DFT results

Compound; Space group; Functional; Remark; E_f [eV atom⁻¹]
P4O2S2TeSe; Cm; HSE06+D3(BJ); -; -0.35
Mo5Pt3; Cmmm; DFT (LDA); doubtful: it includes the strain energy of another functional's geometry; -0.21